First-principles data

formula & space group & theory & computed direct band gap [eV] \\
\hline
ordered MgS$_{0.25}$Se$_{0.75}$ & Pmm2 & HSE06 & 3.659 \\